Calculated properties

r²SCAN+SOC run on Y6RuRh5 (Cmmm), neutral point defect Y_Rh (site 1 of 3), 36-atom host supercell, chemical potentials taken from the elemental phases (remark: doubtful: it includes the strain energy of another functional's geometry) finished: E_f = 3.06 eV
r²SCAN+D3(BJ) run on silver bismuth tungstate (C2/m), neutral point defect H_i, 24-atom host supercell, chemical potentials taken from the elemental phases (remark: doubtful: it includes the strain energy of another functional's geometry) finished: E_f = 0.53 eV
PET-OMAD-S (machine-learned potential) run on In7AlAs8 (I-4m2), neutral point defect Vac_In (site 1 of 3), 32-atom host supercell, chemical potentials taken from the elemental phases finished: E_f = 3.08 eV
SCAN+rVV10 run on In4GaBAs6 (P1), neutral point defect Ga_In (site 4 of 4), 36-atom host supercell, chemical potentials taken from the elemental phases (remark: doubtful: it includes the strain energy of another functional's geometry) finished: E_f = -0.20 eV
MACE-MPA-0 (machine-learned potential) run on La10Sn3Sb3 (P-62m), neutral point defect Vac_La (next to 10 La, 3 Sb and 2 Sn), 32-atom host supercell, chemical potentials taken from the elemental phases finished: E_f = 1.85 eV
hybrid DFT (HSE06) run on Pd5HgSe (P4/mmm), neutral point defect Vac_Pd (12-fold site), 28-atom host supercell, chemical potentials taken from the elemental phases (remark: doubtful: it includes the strain energy of another functional's geometry) finished: E_f = 1.42 eV
DFT (PBEsol) run on Cd3Zn3S2Se4 (Pm), neutral Zn vacancy (site 2 of 3), 24-atom cell, from the pure elements finished: E_f = 3.26 eV
DFT (PBEsol) run on FeNi6Ga (P4/mmm), neutral point defect Vac_Ga, 32-atom host supercell, chemical potentials taken from the elemental phases finished: E_f = 3.02 eV
SevenNet-l3i5 (machine-learned potential) run on LaCu5 (F-43m), neutral point defect Vac_Cu (6-fold site), 24-atom cell, La-rich growth conditions finished: E_f = 0.50 eV
hybrid DFT (HSE06) run on PdNiIn2Bi (P3m1), neutral In-on-Pd antisite, 30-atom cell, from the pure elements (remark: doubtful: it includes the strain energy of another functional's geometry) finished: E_f = 2.20 eV
DFT (r2SCAN) run on VNbMo2O10 (P4mm), neutral point defect H_i, 28-atom host supercell, chemical potentials taken from the elemental phases finished: E_f = 1.46 eV
DFT (r2SCAN) run on PdTe (R3m), neutral Te vacancy, 30-atom cell, Te-rich finished: E_f = 1.78 eV